First-principles data

RhMoO5 (space group Amm2), at 2 GPa by PBEsol -> N(E) within ~0.2 eV of EF 0.344 states/eV per atom
Fe₃CoSi₄ (space group R3, No. 146), +2.4% biaxial strain parallel to (0001) by r²SCAN -> N(E) within ~0.2 eV of EF 0.454 states/eV per atom, near-EF spin polarization -56.02 %, maximum site-projected spin moment 1.262 μB